DFT results

* Li$_2$W$_4$O$_8$I$_3$Br$_7$ (P-1): r²SCAN+rVV10 G-modulus 12 GPa, Young's modulus E 30 GPa
* Ba$_2$PdO$_3$ (Immm): r²SCAN+rVV10 G-modulus 49 GPa, Young's modulus E 126 GPa
* YTi$_3$O$_6$ (Ia-3): r²SCAN+U G-modulus 63 GPa, Young's modulus E 170 GPa
* MoGa$_5$ (I4/mcm): DFT-r2SCAN G-modulus 17 GPa, Young's modulus E 46 GPa
* perovskite-type Sc$_3$InB: DFT-PBEsol G-modulus 57 GPa, Young's modulus E 140 GPa
* CdAlSiAs$_3$ (Cc): DFT-r2SCAN G-modulus 38 GPa, Young's modulus E 96 GPa
* VAl (Fd-3m): DFT-r2SCAN G-modulus 53 GPa, Young's modulus E 137 GPa
* PbNiO$_2$ (C2/c): r²SCAN+U G-modulus 14 GPa, Young's modulus E 35 GPa
* Sm$_7$Mo$_7$O$_{30}$ (P-1): r²SCAN+U G-modulus 61 GPa, Young's modulus E 161 GPa
* Hf3TiO8 (P-43m): DFT-PBEsol G-modulus 54 GPa, Young's modulus E 151 GPa
* NbTcB$_3$ (Cmcm): DFT-r2SCAN G-modulus 206 GPa, Young's modulus E 505 GPa
* TlCoO3 (Pnma): r²SCAN+U G-modulus 104 GPa, Young's modulus E 269 GPa
* Ni$_2$Be (I4/mcm): DFT-r2SCAN G-modulus 84 GPa, Young's modulus E 221 GPa
* Ag$_2$CdNiO$_4$ (P2/c): r²SCAN+U G-modulus 31 GPa, Young's modulus E 85 GPa
* Sc$_{17}$Ti$_{18}$N$_{36}$ (C2/m): DFT-r2SCAN G-modulus 186 GPa, Young's modulus E 446 GPa
* YHfN$_2$Cl (P3m1): DFT-r2SCAN G-modulus 20 GPa, Young's modulus E 54 GPa
* Mg2BiI (I-42d): DFT-r2SCAN G-modulus 8 GPa, Young's modulus E 21 GPa
* Rh$_2$WO$_6$ (Pbcn): r²SCAN+U G-modulus 102 GPa, Young's modulus E 268 GPa
* CuMnO$_3$ (P-1): r²SCAN+U G-modulus 80 GPa, Young's modulus E 209 GPa
* CaHfV$_2$O$_8$ (I-4): DFT-r2SCAN G-modulus 64 GPa, Young's modulus E 170 GPa
* KBaHfWO6 (F-43m): r²SCAN+rVV10 G-modulus 116 GPa, Young's modulus E 290 GPa
* CuAlO$_2$ (I-4m2): r²SCAN+U G-modulus 30 GPa, Young's modulus E 83 GPa
* MgMoO$_4$ (P-1): DFT-r2SCAN G-modulus 12 GPa, Young's modulus E 29 GPa
* Mn$_4$Al$_3$Si$_5$ (P4mm): DFT-r2SCAN G-modulus 144 GPa, Young's modulus E 344 GPa